| Formula | System | Method | Remark | Lattice constant a [Å] | Lattice constant b [Å] | Lattice constant c [Å] | Volume per formula unit [Å³] | Largest deviation of a cell angle from 90° [degrees] |
|---|---|---|---|---|---|---|---|---|
| rutile TiO2 with 2 Sc_Ti and 1 V_O per 8-f.u. cell | lowest-energy configuration found, (110) film under 0% biaxial strain, space group Imm2, ideal rutile axes with a ≤ b | r2SCAN+rVV10 | not checked against measurements; for one orientation of the dopants | 4.640 | 4.640 | 3.057 | 32.84 | 3.5 |